Task: estimate the vdW-DF result for a (110)-oriented slab of CaScAu4 (around 10 angstroms thick, outermost gold swapped out for palladium) (remark: doubtful).
Answer: density of states within about 0.2 eV of the Fermi level 0.424 states/eV per atom

Q: What does WC give for the (110) Heusler HfNi2Al surface (space group No. 225) (4.3-Å-thick slab)?
A: The density of states within about 0.2 eV of the Fermi level is 0.942 states/eV per atom.